substitutional Ta at the Rh site of the Σ5 (310)[001] symmetric tilt grain boundary in CsCl-type RhAl, lowest-energy site, one solute atom per 0.84 nm²; DFT-r2SCAN; solute-to-nearest-Al distance for the Ta solute 2.72 Å; solute-to-nearest-Rh distance for the Ta solute 2.79 Å; atomic magnetic moment of the Ta solute, Hirshfeld partitioning 0.29 μB; atomic volume of the Ta solute (Voronoi) 16.4 Å3
Ta substituting for Sc at the Σ5 (210)[001] symmetric tilt grain boundary in L1_2-Al3Sc, lowest-energy site, one solute atom per 1.12 nm²; DFT-r2SCAN; solute-to-nearest-Al distance for the Ta solute 2.75 Å; atomic volume of the Ta solute (Voronoi) 17.1 Å3